With r²SCAN+D3(BJ), we obtain for Sn3S4Se2 (C2/m) (remark: doubtful) a m_h* (harmonic average over directions) of 0.505 m₀.
With r²SCAN+rVV10, we obtain for SnMgSeTe (P6_3mc) a wavenumber of the lowest-lying optical phonon at the Brillouin zone centre (negative if imaginary) of 18.06 1/cm.
With HSE12s, we obtain for ordered Hf0.5Zr0.5AgCuAl (P-4m2) a computed E_gap of 0.0 eV.
With GGA-PBEsol, we obtain for Mo2Al3 (C2/m) an aggregate compressional wave velocity V_P of 6.560 km s⁻¹, a transverse sound velocity v_t of the polycrystalline aggregate of 3.413 km s⁻¹ and a Debye temperature (elastic) of 461.9 K.